crystal & case & functional & remark & result \\
\hline
reduced-density amorphous InGaZnO$_4$ (ρ = 4.75 g cm⁻³) & Ga atom (bonded to 4 O; 3.03 Å from the defect) at an O vacancy holding one H (charge -1; as H on metal; the missing O was bonded to 2 In and 1 Ga; nearest metals Ga at 1.8 Å, In at 2.2 Å, Zn at 2.7 Å, Ga at 3.0 Å and In at 3.2 Å) & LAK on r2SCAN geometries & such values missed their lab check; a learned potential made the glass; it may ionize in a larger cell; metals trap two of the electrons, and in HSE06 such forms are almost never as stable as charge +1 & quadrupole coupling C_Q of ⁷¹Ga 15.3 MHz \\
Ga$_2$O$_3$ in the amorphous state & Ga atom (bonded to 4 O; 3.82 Å from the defect) at interstitial H (charge -1; as a hydroxyl; nearest metals Ga at 2.4 Å, Ga at 2.4 Å, Ga at 2.8 Å, Ga at 3.0 Å and Ga at 3.3 Å) & r²SCAN & such values missed their lab check; a learned potential made the glass; metals trap two of the electrons, and in HSE06 such forms are almost never as stable as charge +1; includes a lasting rearrangement of the glass & quadrupole coupling C_Q of ⁷¹Ga -21.1 MHz; field-gradient asymmetry η 0.22 \\